CuGaS2 in R-3m (biaxially strained by +1.5% in the (0001) plane) was studied in DFT (PBEsol), where its density of states within about 0.2 eV of the Fermi energy equals 0.380 states/eV per atom, its mean Fermi speed equals 4.349 10⁵ m/s, its strain energy Es equals 3.619 meV atom⁻¹ and its average in-plane normal stress (+ tensile, − compressive) equals 2.675 GPa.